Compound & System & Method & Remark & Result \\
\hline
elementary step CH$_3$NH$_2$* + * → CH$_3$* + NH$_2$* on Ru(0001) & - & optB88-vdW//rev-vdW-DF2 & not checked against measurements & reaction energy (each species adsorbed separately) -0.31 eV \\
MoF$_6$* dissociation to MoF$_5$* and F* on the Mo/N termination of β-Mo$_2$N(001) & - & optB88-vdW//rev-vdW-DF2 & this method puts whole depositions too far uphill & reaction energy (each species adsorbed separately) -2.19 eV \\
SiI$_2$CH$_2$CHCH$_2$* → CH$_2$CHCH$_2$* + SiI$_2$* over Ni-terminated δ-Ni$_2$Si (100) (b < a < c) & - & rev-vdW-DF2 & not checked against measurements; a bond is so stretched that an adsorbate may be little more than its pieces & reaction energy (each species adsorbed separately) 0.18 eV \\
elementary step TiI* + H* ⟶ Ti* + HI* on N/Ti-terminated TiN(100) & - & r²SCAN+rVV10//rev-vdW-DF2 & this method puts whole depositions too far uphill & reaction energy (each species adsorbed separately) 2.76 eV \\
the reaction Co(CO)4* → Co(CO)3* + CO* on Al/Co-terminated CoAl(110) & - & rev-vdW-DF2 & this method puts whole depositions too far uphill & reaction energy (each species adsorbed separately) -0.88 eV \\
*CFO → *CF + *O over Rh(111) & - & RPBE//rev-vdW-DF2 & not checked against measurements & reaction energy (each species adsorbed separately) -0.08 eV \\
reaction CuI* + SiH3* → Cu* + SiH3I* on Cu(111) & - & RPBE//rev-vdW-DF2 & this method puts whole depositions too far uphill & reaction energy (each species adsorbed separately) 1.00 eV \\
amorphous HfO$_2$ surface with an OH density of 6.7 nm⁻² & reaction O-H* + Hf(NMe2)4 → O-Hf(NMe2)3* + HNMe2 (Hf(NMe2)4 = tetrakis(dimethylamido)hafnium) at a full inhibitor layer of CF3COOH (bound by CF3COOH + OH* → C2O2F3* + H2O; 4.2 per nm²), less one molecule per cell,, cell footprint 1.19 nm² & r²SCAN+rVV10 & not checked against measurements; one patch of a glass that a learned potential made & reaction energy (from the separated reactants to the adsorbed products) -1.18 eV; reaction energy (from the separated reactants to the separated products) -0.86 eV \\
the reaction CH3C(O)2CHC(CH3)O* → CH3C(O)2CHC(CH2)O* + H* on Mo(110) & - & optB88-vdW//rev-vdW-DF2 & not checked against measurements & reaction energy (each species adsorbed separately) -0.46 eV \\
amorphous SiO$_2$ surface with an OH density of 4.1 nm⁻² & reaction O-[C3H9Si]* + Si2Cl6 → O-Si(SiCl3)Cl2* + [C3H9Si]Cl at a full inhibitor layer of (dimethylamino)trimethylsilane (bound by SiMe3(NMe2) + H* → SiC3H9* + C2H7N; 2.8 per nm²), less one molecule per cell,, cell footprint 1.45 nm² & ωB97M-V//r²SCAN+rVV10 & not checked against measurements; one patch of a glass that a learned potential made; the slab has a lower form & reaction energy (from the separated reactants to the adsorbed products) 0.00 eV; reaction energy (from the separated reactants to the separated products) 0.09 eV \\
carbon-depositing step CCCC* → CCC* + C* on mixed aluminum/iridium-terminated IrAl(110) & - & optB88-vdW//rev-vdW-DF2 & not checked against measurements & reaction energy (each species adsorbed separately) 0.82 eV \\
elementary step CH$_3$CH* + * → CH$_2$CH* + H* on Mo$_3$Si(110) with Si termination & - & RPBE//rev-vdW-DF2 & not checked against measurements & reaction energy (each species adsorbed separately) 0.42 eV \\